Simulation summary

Crystal & Functional & Remark & Result \\
\hline
amorphous Nb62Bi38 oxide & r2SCAN+rVV10 & a learned potential made the glass & density ρ 6.07 g cm⁻³ \\
glassy B$_{0.774}$C$_{0.075}$N$_{0.151}$:H (7 at.% H, 2.452 g/cc) & r2SCAN+rVV10 & a learned potential made the glass & Young's modulus 339.892 GPa; average coordination number Z 4.905; bond length (mean) 1.706 angstrom; formation energy -0.073 eV/atom; P 2.169 GPa \\
non-crystalline Mo–Ta (59 at.% Mo and 41 at.% Ta) & r²SCAN & a learned potential made the glass; not converged & thermoelectric power at 300 K 1.6 μV K⁻¹ \\
amorphous Hf76Si17Al7 oxide & r2SCAN+rVV10 & a learned potential made the glass; this method failed its lab check; its conductivities tend to be low & thermal conductivity at 100 K from Allen-Feldman theory 0.370 W/(m·K); thermal conductivity at 150 K from Allen-Feldman theory 0.508 W/(m·K); thermal conductivity at 200 K from Allen-Feldman theory 0.613 W/(m·K); thermal conductivity at 250 K from Allen-Feldman theory 0.692 W/(m·K); thermal conductivity at 400 K from Allen-Feldman theory 0.823 W/(m·K); thermal conductivity at 500 K from Allen-Feldman theory 0.866 W/(m·K) \\